DFT results

- bare Ru(0001), HfCl4 adsorbed on a full inhibitor layer of benzaldehyde (bound by benzaldehyde → C7H5O* + ½ H2; 2.5 per nm²), less one molecule per cell,, 1.57 nm² cell: transition-state theory on optB88-vdW//r2SCAN+rVV10 (remark: not checked against measurements; with estimated vibrations) Arrhenius activation energy of molecular desorption at 250 °C 1.39 eV, decadic logarithm of the molecular desorption rate constant in s⁻¹ at 150 °C 1.0, decadic logarithm of the molecular desorption rate constant in s⁻¹ at 250 °C 4.2, decadic logarithm of the molecular desorption rate constant in s⁻¹ at 350 °C 6.3
- amorphous HfO2 with 6.7×10¹⁴ OH/cm², dichlorobis(cyclopentadienyl)hafnium adsorbed on a full inhibitor layer of butanethiol (bound by BuSH + OH* → C4H9S* + H2O; 3.3 per nm²), less one molecule per cell,, simulation cell cross-section 1.19 nm²: transition-state theory on ωB97M-V//r2SCAN+rVV10 (remark: not checked against measurements; one patch of a glass that a learned potential made; with estimated vibrations) Arrhenius activation energy of molecular desorption at 250 °C 0.84 eV, decadic logarithm of the molecular desorption rate constant in s⁻¹ at 150 °C 7.6, decadic logarithm of the molecular desorption rate constant in s⁻¹ at 250 °C 9.6, decadic logarithm of the molecular desorption rate constant in s⁻¹ at 350 °C 10.9
- amorphous TiO2 with 4.1 OH per nm², aniline adsorbed, 1.46 nm² cell: transition-state theory on ωB97M-V//r2SCAN+rVV10 (remark: not checked against measurements; one patch of a glass that a learned potential made) Arrhenius activation energy of molecular desorption at 250 °C 1.24 eV, decadic logarithm of the molecular desorption rate constant in s⁻¹ at 150 °C 3.1, decadic logarithm of the molecular desorption rate constant in s⁻¹ at 250 °C 5.9, decadic logarithm of the molecular desorption rate constant in s⁻¹ at 350 °C 7.8, decadic logarithm of the molecular desorption rate constant in s⁻¹ at 450 °C 9.2
- pristine TiN(100), MoOF4 adsorbed on a full inhibitor layer of acetic acid (bound by AcOH → C2H3O2* + ½ H2; 5.6 per nm²), simulation cell cross-section 1.78 nm²: transition-state theory on r2SCAN+rVV10 (remark: not checked against measurements; each molecule is taken to wait as the bound ion; its electronic state is in doubt; the adsorbed precursor is ionized, so this holds only at about one per cell; with estimated vibrations) Arrhenius activation energy of molecular desorption at 400 °C 1.23 eV, log10 of the attempt frequency for molecular desorption in s⁻¹ at 400 °C 15.9, decadic logarithm of the molecular desorption rate constant in s⁻¹ at 250 °C 4.0, decadic logarithm of the molecular desorption rate constant in s⁻¹ at 400 °C 6.7, decadic logarithm of the molecular desorption rate constant in s⁻¹ at 550 °C 8.3
- methylated amorphous SiO2 with 2.8 Si-CH3/nm² and 1.4 OH/nm² (model of SiOCH), FC6H4NH2 adsorbed, simulation cell cross-section 1.45 nm²: transition-state theory on HSE06-D3(BJ)//r2SCAN+rVV10 (remark: not checked against measurements; one patch of a glass that a learned potential made; the slab may have a lower form) Arrhenius activation energy of molecular desorption at 250 °C 0.94 eV, decadic logarithm of the molecular desorption rate constant in s⁻¹ at 150 °C 6.6, decadic logarithm of the molecular desorption rate constant in s⁻¹ at 250 °C 8.7, decadic logarithm of the molecular desorption rate constant in s⁻¹ at 350 °C 10.2, decadic logarithm of the molecular desorption rate constant in s⁻¹ at 450 °C 11.2
- clean (110) facet of Mo, MoO2Cl2 adsorbed on a full inhibitor layer of acetic acid (bound by AcOH → C2H3O* + O* + ½ H2; 3.9 per nm²), less one molecule per cell,, simulation cell cross-section 1.54 nm²: transition-state theory on optB88-vdW//r2SCAN+rVV10 (remark: not checked against measurements; with estimated vibrations) Arrhenius activation energy of molecular desorption at 400 °C 2.18 eV, decadic logarithm of the molecular desorption rate constant in s⁻¹ at 250 °C -2.9, decadic logarithm of the molecular desorption rate constant in s⁻¹ at 400 °C 1.8, decadic logarithm of the molecular desorption rate constant in s⁻¹ at 550 °C 4.8
- bare W(110), AlCl3 adsorbed on a full inhibitor layer of (dimethylamino)trimethylsilane (bound by SiMe3(NMe2) → SiC5H14N* + ½ H2; 2.0 per nm²), less one molecule per cell,, 1.48 nm² cell: transition-state theory on rev-vdW-DF2//r2SCAN+rVV10 (remark: not checked against measurements; with estimated vibrations) Arrhenius activation energy of molecular desorption at 250 °C 2.76 eV, decadic logarithm of the molecular desorption rate constant in s⁻¹ at 150 °C -16.2, decadic logarithm of the molecular desorption rate constant in s⁻¹ at 250 °C -9.9, decadic logarithm of the molecular desorption rate constant in s⁻¹ at 350 °C -5.7
- amorphous Al2O3 with 7.2×10¹⁴ OH/cm², methoxytrimethylsilane adsorbed, simulation cell cross-section 1.11 nm²: transition-state theory on optB88-vdW//r2SCAN+rVV10 (remark: not checked against measurements; one patch of a glass that a learned potential made; the slab has a lower form) Arrhenius activation energy of molecular desorption at 250 °C 1.13 eV, decadic logarithm of the molecular desorption rate constant in s⁻¹ at 150 °C 5.4, decadic logarithm of the molecular desorption rate constant in s⁻¹ at 250 °C 8.0, decadic logarithm of the molecular desorption rate constant in s⁻¹ at 350 °C 9.8, decadic logarithm of the molecular desorption rate constant in s⁻¹ at 450 °C 11.0
- amorphous MoO3 with 4.1 OH per nm² (a model of molybdenum's native oxide), HfCl4 adsorbed on a full inhibitor layer of acetic acid (bound by AcOH + OH* → C2H3O2* + H2O; 4.1 per nm²), 1.46 nm² cell: transition-state theory on optB88-vdW//r2SCAN+rVV10 (remark: not checked against measurements; a structure isn't fully relaxed; one patch of a glass that a learned potential made; the reference layer relaxed to a lower form; with estimated vibrations) Arrhenius activation energy of molecular desorption at 250 °C 1.25 eV, decadic logarithm of the molecular desorption rate constant in s⁻¹ at 150 °C 2.9, decadic logarithm of the molecular desorption rate constant in s⁻¹ at 250 °C 5.8, decadic logarithm of the molecular desorption rate constant in s⁻¹ at 350 °C 7.7
- clean (111) facet of Cu, 2,2,6,6-tetramethyl-3,5-heptanedione (enol) adsorbed, simulation cell cross-section 1.48 nm²: transition-state theory on optB88-vdW//r2SCAN+rVV10 (remark: not checked against measurements) Arrhenius activation energy of molecular desorption at 250 °C 0.87 eV, decadic logarithm of the molecular desorption rate constant in s⁻¹ at 150 °C 6.7, decadic logarithm of the molecular desorption rate constant in s⁻¹ at 250 °C 8.7, decadic logarithm of the molecular desorption rate constant in s⁻¹ at 350 °C 10.1, decadic logarithm of the molecular desorption rate constant in s⁻¹ at 450 °C 11.0
- amorphous WO3 with 4.1 × 10¹⁴ OH/cm² (model of W native oxide), tris(acetylacetonato)ruthenium adsorbed, simulation cell cross-section 1.46 nm²: transition-state theory on r2SCAN+rVV10 (remark: not checked against measurements; one patch of a glass that a learned potential made) Arrhenius activation energy of molecular desorption at 250 °C 1.39 eV, log10 of the attempt frequency for molecular desorption in s⁻¹ at 250 °C 19.9, decadic logarithm of the molecular desorption rate constant in s⁻¹ at 150 °C 3.2, decadic logarithm of the molecular desorption rate constant in s⁻¹ at 250 °C 6.4, decadic logarithm of the molecular desorption rate constant in s⁻¹ at 350 °C 8.6, decadic logarithm of the molecular desorption rate constant in s⁻¹ at 450 °C 10.1
- clean (0001) facet of Co, bis(ethylcyclopentadienyl)ruthenium adsorbed on a full inhibitor layer of 3-hexyne (bound by hexyne → C6H9* + ½ H2; 3.4 per nm²), less one molecule per cell,, simulation cell cross-section 1.47 nm²: transition-state theory on rev-vdW-DF2//r2SCAN+rVV10 (remark: not checked against measurements; with estimated vibrations) Arrhenius activation energy of molecular desorption at 250 °C 0.61 eV, decadic logarithm of the molecular desorption rate constant in s⁻¹ at 150 °C 11.0, decadic logarithm of the molecular desorption rate constant in s⁻¹ at 250 °C 12.4
- amorphous Si3N4 with 4.3 NH2 and 4.3 NH per nm², HfCl4 adsorbed on a full inhibitor layer of hexafluoroacetylacetone (enol) (bound by Hhfac + NH2* → C5HO2F6* + NH3; 1.7 per nm²), less one molecule per cell,, 1.16 nm² cell: transition-state theory on HSE06-D3(BJ)//r2SCAN+rVV10 (remark: not checked against measurements; one patch of a glass that a learned potential made; the slab has a lower form; with estimated vibrations) Arrhenius activation energy of molecular desorption at 250 °C 2.02 eV, decadic logarithm of the molecular desorption rate constant in s⁻¹ at 150 °C -6.6, decadic logarithm of the molecular desorption rate constant in s⁻¹ at 250 °C -2.0, decadic logarithm of the molecular desorption rate constant in s⁻¹ at 350 °C 1.1
- pristine C54-TiSi2(001), MoO2Cl2 adsorbed on a full inhibitor layer of butanethiol (bound by BuSH → C4H9S* + H*; 5.1 per nm²), less one molecule per cell,, simulation cell cross-section 1.57 nm²: transition-state theory on optB88-vdW//r2SCAN+rVV10 (remark: not checked against measurements; the slab has a lower form; with estimated vibrations) Arrhenius activation energy of molecular desorption at 400 °C 1.85 eV, decadic logarithm of the molecular desorption rate constant in s⁻¹ at 250 °C 0.1, decadic logarithm of the molecular desorption rate constant in s⁻¹ at 400 °C 4.1, decadic logarithm of the molecular desorption rate constant in s⁻¹ at 550 °C 6.6